We ran DFT (r2SCAN) on Ag<sub>2</sub>Au<sub>6</sub>In intermetallic (C2/m, No. 12) and found that its mean interband ε2 from 800 to 2500 nm is 30.
We ran DFT (r2SCAN) on zirconium niobium carbide (Zr<sub>3</sub>NbC<sub>4</sub>) (Cmmm, No. 65) and found that its mean interband ε2 from 800 to 2500 nm is 7.1.
We ran DFT (r2SCAN) on scandium iridium phosphide (Sc<sub>2</sub>Ir<sub>12</sub>P<sub>7</sub>) (P-6, No. 174) and found that its mean interband ε2 from 800 to 2500 nm is 23.
When L10 PdZn is calculated with DFT (r2SCAN), the mean interband ε2 from 800 to 2500 nm is 12.
When Au2SbTe2 (P-3m1) is calculated with r2SCAN+rVV10, the mean interband ε2 from 800 to 2500 nm is 47.
We ran DFT (r2SCAN) on Ni6RhZn (Fmmm) and found that its mean interband ε2 from 800 to 2500 nm is 61.
We ran DFT (r2SCAN) on Ti<sub>2</sub>CrRh intermetallic (P4/mmm, No. 123) and found that its mean interband ε2 from 800 to 2500 nm is 44.
We ran DFT (r2SCAN) on TiNiGa intermetallic (P6<sub>3</sub>/mmc, No. 194) and found that its mean interband ε2 from 800 to 2500 nm is 30.